Calculations on barium indium bismuth antimonide (Ba$_2$In$_6$BiSb) [Amm2, #38] with DFT-r2SCAN yield an average volume per atom of 32.7 Å3/atom. Calculations on magnesium copper fluoride (MgCuF$_4$) [P2$_1$/c, #14] with DFT-HSE06 yield a net magnetization of 0.17 μB/atom. With DFT-PBEsol, we obtain for CrIr$_3$ intermetallic [Pm$\bar{3}$m, #221] (+3% [111] uniaxial strain, lateral dimensions fixed) a calculated VBM–CBM gap of 0.00 eV. With PET-MAD-S 1.6 (machine-learned potential), we obtain for InGa6P7 [I-4m2] a lowest Γ-point phonon frequency excluding acoustic modes (imaginary reported as negative) of 54.17 cm⁻¹, a mean phonon thermal conductivity κ$_{ph}$ at a temperature of 300 K of 45.12 W/(m K), a κ$_L$ perpendicular to c at 300 K of 54.12 W/(m K) and an average lattice thermal conductivity of the isotopically pure crystal at 300 K of 47.53 W/(m K). With MACE-MPA-0 (machine-learned potential), we obtain for TaTi$_2$C$_2$N [P3m1, #156] an average volume per atom of 10.3 Å3/atom. Calculations on lanthanum lutetium oxide (La$_3$LuO$_6$) [P3m1, #156] (at 5 GPa) with DFT-HSE06 yield a calculated smallest direct gap of 5.484 eV. Calculations on PtNiAl2 [I-4m2] with DFT (LDA) yield a density of states within about 0.2 eV of the Fermi energy of 0.244 states/eV per atom and a Fermi velocity averaged over the Fermi surface of 7.617 10⁵ m/s. Calculations on CsRbH$_2$Cl$_4$ [I422, #97] with mTASK yield an average electron effective mass of 1.12 m_e.